Relaxed structures from a DFT study of the aqueous equilibrium [Cd(H2O)7]²⁺ + C10H12N2O8⁴⁻ ⇌ [Cd(C10H12N2O8)(H2O)]²⁻ + 6 H2O; ligand, in any protonation state: ethylenediaminetetraacetate

They can include metastable forms and fragments. Learned potentials proposed many of the starting structures.

A dissolved species (10 C, 1 Cd, 14 H, 2 N and 9 O atoms, charge -2, singlet), relaxed in B3LYP-D4 in a continuum of water:
36
pbc="F F F"
Cd 0.083 1.123 0.605
O -2.247 1.376 0.374
C -2.763 1.128 -0.76
O -3.989 1.193 -1.012
C -1.824 0.793 -1.93
N -0.557 0.173 -1.537
C 0.527 0.523 -2.455
C 1.027 1.968 -2.284
O 0.823 2.547 -1.174
O 1.643 2.474 -3.252
C -0.707 -1.277 -1.322
C 0.37 -1.87 -0.419
N 0.408 -1.264 0.922
C 1.713 -1.45 1.561
C 2.781 -0.425 1.15
O 2.4 0.73 0.785
O 3.98 -0.776 1.254
C -0.688 -1.688 1.793
C -0.955 -0.712 2.952
O -0.573 0.491 2.825
O -1.571 -1.164 3.946
H -1.618 1.757 -2.419
H -2.367 0.173 -2.665
H 0.239 0.364 -3.51
H 1.395 -0.124 -2.259
H -0.698 -1.819 -2.286
H -1.698 -1.446 -0.878
H 0.211 -2.963 -0.351
H 1.359 -1.725 -0.877
H 2.103 -2.468 1.393
H 1.602 -1.329 2.65
H -0.518 -2.699 2.206
H -1.621 -1.731 1.211
O 0.248 3.235 1.751
H 0.939 3.783 1.345
H 0.541 3.102 2.667

A dissolved species (10 C, 1 Cd, 12 H, 2 N and 8 O atoms, charge -2, singlet), relaxed in B3LYP-D4 in a continuum of water:
33
pbc="F F F"
Cd -0.792 1.33 -0.354
O -0.857 0.311 -2.446
C -1.055 -0.944 -2.476
O -0.989 -1.643 -3.513
C -1.474 -1.674 -1.188
N -1.154 -1.021 0.088
C -2.286 -1.02 1.017
C -3.362 0.035 0.695
O -3.016 1.103 0.087
O -4.523 -0.192 1.097
C 0.11 -1.495 0.681
C 1.347 -0.948 -0.033
N 1.454 0.521 0.044
C 2.228 1.122 -1.043
C 1.814 2.567 -1.384
O 0.611 2.932 -1.162
O 2.678 3.298 -1.913
C 1.876 0.999 1.367
C 0.766 1.414 2.349
O 1.081 1.449 3.561
O -0.371 1.754 1.896
H -2.567 -1.779 -1.273
H -1.058 -2.695 -1.22
H -1.918 -0.769 2.023
H -2.773 -2.008 1.084
H 0.127 -1.194 1.737
H 0.161 -2.599 0.659
H 2.239 -1.428 0.409
H 1.323 -1.234 -1.094
H 2.058 0.542 -1.963
H 3.313 1.106 -0.842
H 2.517 0.253 1.866
H 2.489 1.905 1.242

A dissolved species (10 C, 1 Cd, 14 H, 2 N and 9 O atoms, charge -2, singlet), relaxed in B3LYP-D4 in a continuum of water:
36
pbc="F F F"
Cd 0.055 0.451 -1.245
O 1.626 -1.244 -1.338
C 2.354 -1.439 -0.315
O 3.123 -2.419 -0.176
C 2.379 -0.385 0.806
N 1.204 0.486 0.937
C 1.579 1.88 1.182
C 2.088 2.617 -0.068
O 2.824 3.614 0.116
O 1.698 2.205 -1.204
C 0.226 -0.018 1.916
C -0.549 -1.23 1.412
N -1.353 -0.945 0.212
C -1.661 -2.146 -0.565
C -1.924 -1.876 -2.055
O -1.404 -0.844 -2.583
O -2.604 -2.726 -2.677
C -2.556 -0.154 0.504
C -2.434 1.375 0.393
O -1.552 1.874 -0.374
O -3.273 2.051 1.032
H 2.595 -0.9 1.758
H 3.261 0.234 0.578
H 2.334 1.973 1.983
H 0.687 2.433 1.511
H 0.728 -0.299 2.86
H -0.468 0.798 2.156
H -1.193 -1.594 2.235
H 0.148 -2.044 1.171
H -0.79 -2.819 -0.534
H -2.517 -2.705 -0.147
H -3.342 -0.419 -0.221
H -2.955 -0.399 1.503
O 0.198 1.555 -3.427
H 0.499 0.954 -4.127
H 0.971 2.104 -3.21

A dissolved species (10 C, 1 Cd, 14 H, 2 N and 9 O atoms, charge -2, singlet), relaxed in B3LYP-D4 in a continuum of water:
36
pbc="F F F"
Cd -0.337 -0.488 1.184
O -0.989 1.3 2.594
C -0.741 2.48 2.196
O -0.908 3.513 2.887
C -0.139 2.665 0.794
N -0.464 1.583 -0.136
C -1.842 1.681 -0.636
C -2.662 0.38 -0.705
O -2.353 -0.594 0.05
O -3.649 0.386 -1.477
C 0.528 1.438 -1.214
C 0.508 0.056 -1.857
N 0.842 -1.025 -0.914
C 0.339 -2.329 -1.35
C 0.119 -3.329 -0.204
O -0.094 -2.868 0.96
O 0.117 -4.546 -0.5
C 2.272 -1.072 -0.583
C 2.73 -0.301 0.668
O 1.898 -0.081 1.603
O 3.942 0.013 0.716
H -0.436 3.654 0.404
H 0.952 2.689 0.94
H -2.421 2.334 0.035
H -1.865 2.156 -1.632
H 0.355 2.189 -2.007
H 1.522 1.642 -0.794
H 1.213 0.061 -2.709
H -0.489 -0.149 -2.271
H -0.649 -2.188 -1.815
H 0.992 -2.794 -2.109
H 2.885 -0.74 -1.438
H 2.558 -2.116 -0.379
O -0.938 -1.625 3.268
H -1.855 -1.452 3.534
H -0.942 -2.524 2.896

A dissolved species with 12 outer waters (10 C, 1 Cd, 38 H, 2 N and 21 O atoms, charge -2, singlet), relaxed in B3LYP-D4 in a continuum of water:
72
pbc="F F F"
Cd -0.4 -0.579 -0.149
O -0.935 1.504 1.03
C -0.166 2.466 0.747
O 0.125 3.402 1.542
C 0.5 2.499 -0.624
N 0.009 1.477 -1.548
C -1.294 1.826 -2.124
C -2.355 0.721 -2.2
O -2.242 -0.321 -1.478
O -3.337 0.933 -2.949
C 1.011 1.13 -2.569
C 0.828 -0.272 -3.129
N 0.959 -1.321 -2.103
C 0.413 -2.597 -2.567
C -0.045 -3.517 -1.435
O -0.456 -2.971 -0.364
O -0.033 -4.753 -1.645
C 2.337 -1.463 -1.612
C 2.708 -0.638 -0.374
O 1.809 -0.322 0.456
O 3.925 -0.359 -0.21
H 0.403 3.521 -1.034
H 1.572 2.334 -0.444
H -1.765 2.611 -1.513
H -1.177 2.249 -3.136
H 0.977 1.846 -3.41
H 2.008 1.225 -2.119
H 1.569 -0.423 -3.936
H -0.168 -0.367 -3.584
H -0.488 -2.397 -3.167
H 1.121 -3.144 -3.214
H 3.066 -1.248 -2.412
H 2.504 -2.507 -1.304
O -1.056 -1.263 2.038
H -2.014 -1.026 2.196
H -1.027 -2.241 2.134
O 4.226 1.442 1.839
H 4.139 0.781 1.106
H 5.176 1.621 1.904
O 1.254 -0.201 3.167
H 0.374 -0.574 2.934
H 1.684 -0.138 2.288
O -3.088 1.974 2.647
H -2.278 1.861 2.092
H -2.739 2.038 3.567
O -3.548 3.165 -4.514
H -3.465 2.361 -3.941
H -4.437 3.108 -4.892
O -1.895 2.044 5.162
H -0.971 2.159 4.808
H -2.066 2.844 5.68
O 0.562 2.319 4.05
H 0.357 2.773 3.199
H 0.847 1.416 3.764
O -0.073 -6.435 0.548
H -0.078 -5.859 -0.255
H -0.384 -5.828 1.245
O -4.38 -1.386 -0.204
H -5.191 -0.994 -0.563
H -3.648 -1.008 -0.754
O -1.094 -4.076 1.949
H -0.912 -3.787 1.011
H -2.042 -4.274 1.975
O -3.65 -0.692 2.372
H -3.985 -0.868 1.461
H -3.581 0.291 2.459
O 2.913 3.926 1.617
H 1.947 3.767 1.569
H 3.319 3.033 1.665
O 5.91 -1.099 -1.945
H 6.727 -0.881 -1.472
H 5.184 -0.839 -1.325
